1. CuO2 (space group Fd-3m): PBE DOS within ~0.4 eV of E_F 0.774 states/eV per atom, spin polarization around the Fermi energy 61.24 %, largest local spin magnetic moment μ_spin 0.316 μ_B
2. PbSi₂Ge₃ (space group Cm), (100) in-plane biaxial strain of +1.5%: PBE DOS within ~0.4 eV of E_F 0.121 states/eV per atom, energy relative to the unstrained structure 3.446 meV atom⁻¹, mean in-plane stress σ_∥ (positive = tensile) 1.420 GPa
3. Ta₅N₆ (space group P6₃/mcm), (0001) in-plane biaxial strain of -1%: PBEsol DOS within ~0.4 eV of E_F 0.270 states/eV per atom, energy relative to the unstrained structure 4.472 meV atom⁻¹, mean in-plane stress σ_∥ (positive = tensile) -6.580 GPa
4. AlB5P6 (space group P-62m), at 4 GPa: PBE (remark: doubtful) DOS within ~0.4 eV of E_F 0.101 states/eV per atom
5. MnFe₂Ni₉ (space group P4/mmm): PBE DOS within ~0.4 eV of E_F 0.809 states/eV per atom, spin polarization around the Fermi energy -33.32 %, largest local spin magnetic moment μ_spin 3.122 μ_B
6. TiSn3Te8 (space group R-3m): vdW-DF-cx DOS within ~0.4 eV of E_F 0.734 states/eV per atom
7. ScMnSi (space group P6̄2m), AFM, alternating (0001) planes: PBE DOS within ~0.4 eV of E_F 0.775 states/eV per atom, largest local spin magnetic moment μ_spin 2.182 μ_B, energy relative to the FM-initialized state 89.33 meV per Mn atom
8. Mo2Ni3P (space group P63/mmc): WC DOS within ~0.4 eV of E_F 0.844 states/eV per atom
9. Ti2SiGe3 (space group C2): r2SCAN DOS within ~0.4 eV of E_F 0.334 states/eV per atom
10. Hf₅NbN₆ (space group P3̄m1), (0001) in-plane biaxial strain of -1%: PBE DOS within ~0.4 eV of E_F 0.320 states/eV per atom, energy relative to the unstrained structure 3.634 meV atom⁻¹, mean in-plane stress σ_∥ (positive = tensile) -4.753 GPa
11. LiTiWO₅ (space group Amm2): PBE (remark: doubtful) DOS within ~0.4 eV of E_F 0.300 states/eV per atom
12. Ti₂TaMoSe₈ (space group Pmm2), (010) in-plane biaxial strain of -2.4%: LDA DOS within ~0.4 eV of E_F 0.545 states/eV per atom, energy relative to the unstrained structure 15.27 meV atom⁻¹, mean in-plane stress σ_∥ (positive = tensile) -5.160 GPa